Computed values

With RPBE, we obtain for W in hcp Ru at the symmetric tilt grain boundary with boundary plane (10-12) and rotation axis [1-210] (one solute atom per 0.69 nm²) (remark: the same calculation in r2SCAN missed its lab check) a min E_seg vs. substitutional solute in bulk Ru (E_seg < 0: segregation favored) of -0.17 eV.